First-principles data

At the r2SCAN level, the In₅Pt (110) surface (I4/mcm, tetragonal) (10.5 Å thick) shows a density of states within about 0.2 eV of the Fermi level of 0.482 states/eV per atom.
At the r2SCAN+D3(BJ)+SOC level, Ag3In (P63/mmc) shows an energy of formation of -0.1 eV per atom.
According to PBEsol, the CoLa₂Si (11-20) surface (R3m, rhombohedral) (4.0 Å thick) has a surface energy of 1.0 J/m².
At the r2SCAN level, a silver dopant on a gold site in Au₂Ge₂La (I4/mmm, tetragonal) (site fraction 1/10) shows a density of states within about 0.4 eV of the Fermi level of 0.274 states/eV per atom.
At the optB88-vdW level, the (100) surface of TiAl3N4 (I4/mmm) (6.2 Å film) shows a work function of 2.4 eV.
According to r2SCAN-L, the neutral copper interstitial in VF₃ (vanadium(III) fluoride) (Pm-3m, cubic) (cell size N_atoms = 32) has a density of states within about 0.4 eV of the Fermi level of 0.602 states/eV per atom, a spin polarisation near the Fermi level of 99.05 %, a net spin moment of the cell of 17 μB and a largest spin moment on one atom of 1.975 μB.
According to r2SCAN+D3(BJ)-ATM, Te₃TiZr (P2₁/m, monoclinic) has a volume of 27 Å³ per atom.
At the HSE06 level, the AsNi₂ (111) surface (Fm-3m, cubic) (15.6 Å thick) shows a calculated band gap of 0.0 eV.